DFT results

crystal	symmetry	case	measured	method	computed band gap [eV]
LiTlBr4	C2/m, monoclinic	-	-	HSE06+D3(BJ)	2.35
Ni2AlSiGe2	P1, triclinic	-	-	HISS	0.00
V3Mo3Sn2	R32	1 + 1 superlattice	-	DFT-HSE06	0.00
TiPtSi2	Cmcm, orthorhombic	-	-	HSEsol	0.00
CrMoB	P4/mbm, tetragonal	1 + 1 superlattice	-	optB88-vdW	0.00
CdZn5Se3S3	R3, rhombohedral	2 + 2 superlattice	-	DFT-HSE06	2.39
Li4ReWS6	R-3, rhombohedral	1 + 1 superlattice	-	OFR2	0.00
Mn6CoNi	P-6m2, hexagonal	2 + 2 superlattice	-	BEEF-vdW	0.00
MgIrRuCoC	Pmmm	1 + 1 superlattice	-	HSE03	0.00
VCoGe2	P4/nmm, tetragonal	-	-	HISS	0.00
TiV2MoN2	Imm2	-	-	DFT-r2SCAN	0.00
Cr2TiTe4	C2/m, monoclinic	-	-	DFT-HSE06	0.00
Mo4AlRuN2	P-6m2, hexagonal	2 + 2 superlattice	-	SCAN	0.00
InGaP2	P-421m	2 + 2 superlattice	InGaP2 (phase not stated): band gap = 1.83 eV (p-type layer in tandem cell)	SCAN+rVV10	1.46
La2Y2Mg2AlGa	P4mm, tetragonal	1 + 1 superlattice	-	DFT-HSE06	0.00
HfNb2N	P4/nmm, tetragonal	-	-	MS-PBEl	0.00